## Sr2PdSn2 (space group C2/m)
DFT-r2SCAN results
interband ε2 (0.5 eV): 26
interband ε2 (0.75 eV): 21
interband ε2 (1 eV): 16
interband ε2 (1.25 eV): 14
interband ε2 (1.5 eV): 12
interband ε2 (2 eV): 14

## Li2Mg2RhPdZn2 (space group P-4m2, #115)
DFT-r2SCAN results
interband ε2 (0.5 eV): 68
interband ε2 (0.75 eV): 31
interband ε2 (1 eV): 27
interband ε2 (1.25 eV): 21
interband ε2 (1.5 eV): 13
interband ε2 (2 eV): 8.4

## Ni9InSb2 (space group P4/mmm, #123)
DFT-r2SCAN results
interband ε2 (3 eV): 8.4
interband ε2 (5 eV): 8.9

## Ti6CO2 (space group Pnnm, #58)
DFT-r2SCAN results
interband ε2 (3 eV): 14
interband ε2 (5 eV): 7.1

## SrNbGe3 (space group P63/mmc, #194)
DFT-r2SCAN results
interband ε2 (3 eV): 16
interband ε2 (5 eV): 8.0

## Ta4CP2 (space group P-62m, #189)
DFT-r2SCAN results
interband ε2 (3 eV): 18
interband ε2 (5 eV): 10

## V6PtSn (space group Pm-3, #200)
DFT-r2SCAN results
interband ε2 (3 eV): 18
interband ε2 (5 eV): 9.6

## YScAu4Zn2 (space group R-3m, #166)
DFT-r2SCAN results
interband ε2 (0.5 eV): 86
interband ε2 (0.75 eV): 40
interband ε2 (1 eV): 22
interband ε2 (1.25 eV): 15
interband ε2 (1.5 eV): 12
interband ε2 (2 eV): 8.8

## ScCoAl3 (space group Pnma, #62)
DFT-r2SCAN results
interband ε2 (3 eV): 15
interband ε2 (5 eV): 11

## GaRh5S8 (space group F-43m, #216)
DFT-r2SCAN results
interband ε2 (0.5 eV): 9.1
interband ε2 (0.75 eV): 10
interband ε2 (1 eV): 9.6
interband ε2 (1.25 eV): 16
interband ε2 (1.5 eV): 17
interband ε2 (2 eV): 17

## Sr2PdCu4Ge3 (space group P-4m2, #115)
DFT-r2SCAN results
interband ε2 (0.5 eV): 73
interband ε2 (0.75 eV): 37
interband ε2 (1 eV): 27
interband ε2 (1.25 eV): 17
interband ε2 (1.5 eV): 16
interband ε2 (2 eV): 12

## In (space group I41/acd)
DFT-r2SCAN results
interband ε2 (0.5 eV): 197
interband ε2 (0.75 eV): 104
interband ε2 (1 eV): 67
interband ε2 (1.25 eV): 43
interband ε2 (1.5 eV): 29
interband ε2 (2 eV): 14

## LaMgZn2Ge2 (space group P-3m1, #164)
DFT-r2SCAN results
interband ε2 (0.5 eV): 27
interband ε2 (0.75 eV): 23
interband ε2 (1 eV): 25
interband ε2 (1.25 eV): 24
interband ε2 (1.5 eV): 22
interband ε2 (2 eV): 21

## Mg3Pd4Ga7 (space group C2/m)
DFT-r2SCAN results
interband ε2 (0.5 eV): 66
interband ε2 (0.75 eV): 41
interband ε2 (1 eV): 31
interband ε2 (1.25 eV): 27
interband ε2 (1.5 eV): 23
interband ε2 (2 eV): 21

## Sc7Pd2Se2 (space group Imm2, #44)
DFT-r2SCAN results
interband ε2 (0.5 eV): 43
interband ε2 (0.75 eV): 35
interband ε2 (1 eV): 29
interband ε2 (1.25 eV): 25
interband ε2 (1.5 eV): 19
interband ε2 (2 eV): 11

## Y3NiPt2Pb3 (space group P-62m)
DFT-r2SCAN results
interband ε2 (3 eV): 20
interband ε2 (5 eV): 8.2